According to r2SCAN+SOC, Bi₂SbSe₄ (Imma, No. 74) has a density of states within about 0.4 eV of the Fermi level of 0.330 states/eV per atom.
According to MS-B86bl, the calcium indium oxide CaIn₅O₈ (F4̄3m, No. 216) has a density of states within about 0.4 eV of the Fermi level of 0.085 states/eV per atom.
According to r2SCAN+D3(BJ), TaSeS (R3̄m, No. 166) has a density of states within about 0.4 eV of the Fermi level of 0.460 states/eV per atom.
At the LDA level, intermetallic BaSrGa₂ (P2/m, No. 10) (P1̄ configuration, 56% heteroatomic pairs) (remark: doubtful: the cells may differ in a second way, such as a distortion that only some of them made, so their differences needn't come from the stated change) shows a density of states within about 0.4 eV of the Fermi level of 0.617 states/eV per atom.
At the LDA level, Ir8Li3ZnGe4 (I4/mmm) (on the lattice of Co8Li3ZnGe4) shows a density of states within about 0.4 eV of the Fermi level of 0.180 states/eV per atom.
According to LDA, the hafnium tin platinum telluride HfSnPt₂Te₈ (C2/m, No. 12) has a density of states within about 0.4 eV of the Fermi level of 0.359 states/eV per atom.
According to v2-sregTM, the cadmium tungsten selenide CdWSe₄ (P2/c, No. 13) has a density of states within about 0.4 eV of the Fermi level of 0.283 states/eV per atom.
According to rev-vdW-DF2+SOC, the chromium manganese selenide Cr₃MnSe₈ (R3̄m, No. 166) has a density of states within about 0.4 eV of the Fermi level of 0.560 states/eV per atom, a largest spin moment on one atom of 2.950 μB and a largest orbital moment on one atom, in size of 0.033 μB.
According to r2SCAN+D3(BJ)-ATM, intermetallic Nb₁₁Ta (Cmmm, No. 65) has a density of states within about 0.4 eV of the Fermi level of 1.358 states/eV per atom.
At the HSE06 level, Np2S5 (P42/nmc) shows a density of states within about 0.4 eV of the Fermi level of 0.268 states/eV per atom and a spin polarisation near the Fermi level of 65.69 %.
At the vdW-DF-cx level, TiPtS₂Se₂ (P3̄m1, No. 164) shows a density of states within about 0.4 eV of the Fermi level of 0.277 states/eV per atom.
According to r²SCAN, the yttrium copper arsenide Y₂Cu₄As₅ (I4/mmm, No. 139) (+1.6% uniaxial deformation along [110], cell otherwise fixed) has a density of states within about 0.4 eV of the Fermi level of 0.302 states/eV per atom, an energy relative to the unstrained cell of 2.281 meV/atom and a uniaxial stress, positive in tension of 2.348 GPa.
At the OFR2 level, the lanthanum silver sulfide La₄AgS₇ (C2/m, No. 12) (remark: doubtful: a missing or small moment may come from starting with too little spin, or none) shows a density of states within about 0.4 eV of the Fermi level of 0.063 states/eV per atom.
At the r²SCAN level, VMo₂Si₃C₆ (P3m1, No. 156) (remark: doubtful: the average over energy may be far from the value at the Fermi level itself, and can even change the other way) shows a density of states within about 0.4 eV of the Fermi level of 0.424 states/eV per atom.
According to TPSS, Hf₃TaSiGe (Aem2, No. 39) has a density of states within about 0.4 eV of the Fermi level of 0.413 states/eV per atom.
At the r2SCAN+rVV10 level, HfZrTiWS₈ (P2/m, No. 10) shows a density of states within about 0.4 eV of the Fermi level of 0.362 states/eV per atom.
At the r²SCAN level, intermetallic MgZrCoRh (P4̄2m, No. 111) (constrained to the MgZrRuRh lattice) shows a density of states within about 0.4 eV of the Fermi level of 0.418 states/eV per atom, a shear modulus (Hill average) of 59.79 GPa, a Young's modulus (Hill average) of 153.9 GPa, an elastic constant C11 of 192.2 GPa, an elastic constant C12 of 105.7 GPa and an elastic constant C13 of 72.54 GPa.
At the PBEsol level, the cobalt silicide Co₅Si (Cmmm, No. 65) (AFM stacking of FM (100) layers) shows a density of states within about 0.4 eV of the Fermi level of 1.664 states/eV per atom, a largest spin moment on one atom of 0.000 μB and an energy relative to the ferromagnetic start of 37.53 meV per Co atom.
According to AM05, intermetallic TaCr₂ (P6₃/mmc, No. 194) has a density of states within about 0.4 eV of the Fermi level of 0.994 states/eV per atom.
According to AM05, Fe₂TeS₆ (P4₂/mnm, No. 136) (under 20 GPa pressure) has a density of states within about 0.4 eV of the Fermi level of 0.649 states/eV per atom, a spin polarisation near the Fermi level of -10.73 % and a largest spin moment on one atom of 0.911 μB.
According to BEEF-vdW, the cobalt germanide CoGe₄ (P3₁21, No. 152) has a density of states within about 0.4 eV of the Fermi level of 0.302 states/eV per atom.
At the LDA level, NpCu4Al8 (I4/mmm) (+4.5% biaxial strain in the (001) plane) shows a density of states within about 0.4 eV of the Fermi level of 0.743 states/eV per atom and a spin polarisation near the Fermi level of 54.17 %.
At the r²SCAN level, the lanthanum nickel antimonide LaNiSb (P6₃/mmc, No. 194) shows a density of states within about 0.4 eV of the Fermi level of 0.516 states/eV per atom.
According to r2SCAN+D3(BJ), TaMo₃S₇Te (P3m1, No. 156) (+2.25% [112̄0]/[11̄00] shear strain) has a density of states within about 0.4 eV of the Fermi level of 0.216 states/eV per atom, an energy relative to the unstrained cell of 2.357 meV/atom and a shear stress of 1.756 GPa.